Within r2SCAN+rVV10, SiF4 on a Si0.5Ge0.5(100) slab with Si-bound OH and Ge-bound H on each dimer, on alternating sides of the row (coverage 0.82 per nm², intact) (remark: one random arrangement of the alloy) is found to have a substrate deformation energy E_def,sub of 0.02 eV, a deformation energy of the adsorbate of 0.11 eV, a ΔE_int of the deformed adsorbate and slab of -0.59 eV, a nonlocal dispersion contribution to the adsorption energy of -0.22 eV, a ΔZPVE upon adsorption of 0.02 eV and a highest adsorbate harmonic frequency of 1027 cm⁻¹.
Within r2SCAN+rVV10, aniline adsorbed on β-Si3N4(0001) with 6.0 Si-H and 6.0 NH per nm² (coverage 0.67 per nm², intact) is found to have a substrate deformation energy E_def,sub of 0.01 eV, a deformation energy of the adsorbate of 0.00 eV, a ΔE_int of the deformed adsorbate and slab of -0.64 eV and a nonlocal dispersion contribution to the adsorption energy of -0.33 eV.
Within r2SCAN+rVV10, BCl3 adsorbed on clean tetragonal W2N(001) (β-Mo2N type) (coverage 0.68 per nm², intact) (remark: the surface is metastable, as it has a lower form) is found to have a substrate deformation energy E_def,sub of 0.26 eV, a deformation energy of the adsorbate of 3.15 eV, a ΔE_int of the deformed adsorbate and slab of -6.37 eV, a nonlocal dispersion contribution to the adsorption energy of -0.48 eV, a ΔZPVE upon adsorption of -0.01 eV and a highest adsorbate harmonic frequency of 769 cm⁻¹.
Within r2SCAN+rVV10, Si2Cl6 on the clean wurtzite ZnO(10-10) surface (coverage 0.75 per nm², intact) (remark: at best metastable, as a reacted form is lower in r2SCAN+rVV10) is found to have a substrate deformation energy E_def,sub of 1.44 eV, a deformation energy of the adsorbate of 3.47 eV, a ΔE_int of the deformed adsorbate and slab of -7.16 eV and a nonlocal dispersion contribution to the adsorption energy of -0.71 eV.